KW3O9 (space group P6mm); DFT (PBE); lattice constant a 7.464 Å; cell length c 3.848 Å; mass density 6.571 g cm⁻³; mean nearest-neighbor separation 2.031 Å; minimum first-shell coordination distance d_min of W 1.923 Å; d_max from W to its first coordination shell 1.933 Å
tetragonal Pb2TeS (space group P4/mmm, no. 123), at 1 GPa; DFT (PBEsol); lattice constant a 4.356 Å; cell length c 6.166 Å; mass density 8.149 g cm⁻³; mean nearest-neighbor separation 3.080 Å; average of the 6 shortest interatomic distances from the Pb site 3.081 Å